First-principles data

crystal; space group; method; result
Ta₃Nb₄Au; Pmmm, no. 47; r2SCAN; "spectral width of the hyperbolic regime 0.00 eV; interband ε2 averaged over 800–2500 nm 63"
V2MoIr; P4/mmm; r2SCAN; "minimum vanadium–iridium bond distance d_min 2.63 angstrom; minimum vanadium–molybdenum bond distance d_min 2.63 angstrom"